Q: What does HSE06 give for a Ge substitutional on Ga (GeGa) in alpha-Ga₂O₃ [No. 167] (net charge +1 e)?
A: The Ge–O distance to the 3 nearest O neighbors is 1.87 Å, the spring constant along the Ge–O axis for each of the 3 nearest O atoms is 8.9 eV/Å², the 4th to 6th shortest Ge–O interatomic distance is 1.97 Å and the Ge–O stretching force constant for the 4th to 6th nearest O atoms is 3.0 eV/Å².

Task: estimate the r2SCAN result for a Ge substitutional on Mg (GeMg) in rock-salt MgO (net charge +2 e).
Answer: Ge–O distance to the 6 nearest O neighbors 1.94 Å and spring constant along the Ge–O axis for each of the 6 nearest O atoms 5.3 eV/Å²

Task: estimate the r2SCAN result for a Ge substitutional on Sn (GeSn) in tetragonal rutile SnO₂ (neutral charge state).
Answer: Ge–O distance to the 4 nearest O neighbors 1.94 Å, spring constant along the Ge–O axis for each of the 4 nearest O atoms 4.6 eV/Å², 5th to 6th shortest Ge–O interatomic distance 1.95 Å and Ge–O stretching force constant for the 5th to 6th nearest O atoms 3.2 eV/Å²